Computed values

amorphous SiO2 surface carrying 4.1 × 10¹⁴ OH/cm², band of the antisymmetric Si-O stretch of O bonded to C and Si (mixed with the O-C stretch of CH3 bonded to O; one mode per cell) at the reacting site after the step O-H* + SiPh(OMe)3 → O-SiPh(OMe)2* + MeOH, 1.5 nm² supercell / PBEsol (remark: not checked against measurements; one small patch, and a learned potential made the glass; the product may have lower forms; rough, from few k-points) / IR band intensity per simulation cell (sum over both field directions parallel to the surface) 180 km/mol